CoMnPa2O8 [I-4] | r2SCAN+U shifted to the HSE06 gap | ordinary index no at 589 nm (E ⊥ c): 2.53 | refractive index along the c axis at 589 nm: 2.48
BaIr2GeP [I4mm] | r2SCAN meta-GGA | width of the hyperbolic region: 0.00 eV | mean interband ε″ (800–2500 nm): 8.6
Zr2N [P-3m1] | r2SCAN meta-GGA | ε1 at 633 nm: 2.6 | imaginary permittivity ε″ at 633 nm: 19
Ir3Si2 [P-3m1] | r2SCAN meta-GGA | volume per atom: 14.1 Å³ per atom
SrMg5Br12 [C2/m] | r2SCAN+rVV10 | CB effective mass mn* within the layers: 0.29 m_e | m*_DOS (electrons): 0.31 m_e | effective DOS Nc (T = 300 K): 4.4e+18 cm^-3 | energy distance from the lowest conduction band to the next: 0.97 eV | effective mass (holes): 1.3 m_e | hole effective mass parallel to the layers: 4.0 m_e
LaCr3Ti4O12 [Im-3] | r2SCAN+U | density of states at the Fermi level: 0.15 per eV per atom
Cs3(O2)2 [Fdd2] | r2SCAN+rVV10 | shortest O–O distance: 1.41 Å | shortest Cs–O bond length: 2.90 Å
Tl2Np2O7 [C2/m] | HSE06 hybrid DFT | theoretical Eg: 2.74 eV